tetragonal ordered W₀.₅Mo₀.₅O₃ (P4/mmm, #123) (under an applied pressure of 12 GPa) was studied in LDA (remark: doubtful), where its electronic DOS in a window of about ±0.2 eV centered on the Fermi energy equals 0.084 states/eV per atom.